DFT results

At the r²SCAN level, Zn2(PO4)(OH) (P-1) shows a high-frequency dielectric constant ε$_∞$ (r2SCAN) of 2.91. At the r²SCAN level, triclinic GaSe$_2$ (P$\bar{1}$, #2) shows a high-frequency dielectric constant ε$_∞$ (r2SCAN) of 6.67. At the r²SCAN level, stannite Cu$_2$CdSiTe$_4$ shows a high-frequency dielectric constant ε$_∞$ (r2SCAN) of 10.82. According to r²SCAN, monoclinic Sr$_2$ZnO$_3$ (C2/c, #15) has a high-frequency dielectric constant ε$_∞$ (r2SCAN) of 3.69. At the r²SCAN level, monoclinic Sr$_2$SiS$_4$ (P2$_1$/m, #11) shows a high-frequency dielectric constant ε$_∞$ (r2SCAN) of 4.37. According to r²SCAN, orthorhombic CdAsP (Pna2$_1$, #33) has a high-frequency dielectric constant ε$_∞$ (r2SCAN) of 9.66. At the r²SCAN level, wurtzite-stannite Cu$_2$MgSiS$_4$ shows a high-frequency dielectric constant ε$_∞$ (r2SCAN) of 6.05. According to r²SCAN, melilite-type Nd$_2$Be$_2$SiO$_7$ has a high-frequency dielectric constant ε$_∞$ (r2SCAN) of 3.49. At the r²SCAN level, triclinic YMoN$_2$ (P$\bar{1}$, #2) shows a high-frequency dielectric constant ε$_∞$ (r2SCAN) of 20.81. At the r²SCAN level, monoclinic ordered CdSiAs$_{0.5}$P$_{1.5}$ (C2, #5) shows a high-frequency dielectric constant ε$_∞$ (r2SCAN) of 9.98. At the r²SCAN level, Ga2SbAs (I-42d) shows a high-frequency dielectric constant ε$_∞$ (r2SCAN) of 13.50. According to r²SCAN, hexagonal ordered GaTe$_{0.5}$Se$_{0.5}$ (P$\bar{6}$m2, #187) has a high-frequency dielectric constant ε$_∞$ (r2SCAN) of 8.08. At the r²SCAN level, monoclinic Lu$_2$Zr$_2$O$_7$ (C2/m, #12) shows a high-frequency dielectric constant ε$_∞$ (r2SCAN) of 3.60. According to r²SCAN, In2HfO5 (Pnma) has a high-frequency dielectric constant ε$_∞$ (r2SCAN) of 4.52. According to r²SCAN, rhombohedral MgNiF$_6$ (R$\bar{3}$, #148) has a high-frequency dielectric constant ε$_∞$ (r2SCAN) of 2.98. At the r²SCAN level, triclinic Sc$_4$Al$_4$O$_{11}$ (P1, #1) shows a high-frequency dielectric constant ε$_∞$ (r2SCAN) of 5.07. According to r²SCAN, monoclinic AgZnGaTe$_3$ (Cm, #8) has a high-frequency dielectric constant ε$_∞$ (r2SCAN) of 9.54. According to r²SCAN, orthorhombic ScInTe$_3$ (Pnma, #62) has a high-frequency dielectric constant ε$_∞$ (r2SCAN) of 9.93. At the r²SCAN level, triclinic ordered Sr$_{0.5}$Ca$_{0.5}$AlSiN$_3$ (P1, #1) shows a high-frequency dielectric constant ε$_∞$ (r2SCAN) of 4.48. At the r²SCAN level, tetragonal Cu2MgSiTe4 (I-42m, No. 121) shows a high-frequency dielectric constant ε$_∞$ (r2SCAN) of 9.25. At the r²SCAN level, kesterite-type Ag2ZnGeS4 shows a high-frequency dielectric constant ε$_∞$ (r2SCAN) of 6.48. At the r²SCAN level, BaTe2O6 (Cmcm) shows a high-frequency dielectric constant ε$_∞$ (r2SCAN) of 4.19. At the r²SCAN level, monoclinic BaPd$_2$S$_3$ (P2$_1$/m, #11) shows a high-frequency dielectric constant ε$_∞$ (r2SCAN) of 8.85. According to r²SCAN, tetragonal Si$_3$As$_4$ (I$\bar{4}$2m, #121) has a high-frequency dielectric constant ε$_∞$ (r2SCAN) of 12.97.